First-principles data

[r2SCAN+rVV10] LuScW2N6 in R3, No. 146: formation energy = -1.18 eV/atom
[r2SCAN meta-GGA] NaLi3Sn2 in P63/mmc, No. 194: formation energy = -0.33 eV/atom
[r2SCAN+rVV10] GeIrSe in P21/c, No. 14: formation energy = -0.44 eV/atom
[r2SCAN meta-GGA] KW2O6 in Fm-3m, No. 225: formation energy = -2.35 eV/atom
[r2SCAN meta-GGA] Cs7CdBC57 in Pm: formation energy = -0.06 eV/atom
[r2SCAN+rVV10] AcAuBi2 in I4/mmm, No. 139: formation energy = -0.71 eV/atom
[r2SCAN+U] Fe2O3 in P21/c, No. 14: formation energy = -1.65 eV/atom; vs experiment: Fe2O3 (hematite, R-3c): formation enthalpy -196.5 kcal/mol (298 K)
[vdW-DF-cx] TlF in P4/nmm, No. 129: formation energy = -1.71 eV/atom; vs experiment: TlF (Pbcm): formation enthalpy -324.7 kJ/mol (298 K)
[r2SCAN+rVV10] Li2Br3O2(ClO2) in P1: formation energy = -0.60 eV/atom
[r2SCAN+rVV10] Th2SnTe in Fm-3m, No. 225: formation energy = -0.87 eV/atom
[r2SCAN meta-GGA] TiCu2Zn in Fm-3m, No. 225: formation energy = -0.19 eV/atom
[r2SCAN+rVV10] Ag2SnBr6 in Cm, No. 8: formation energy = -0.56 eV/atom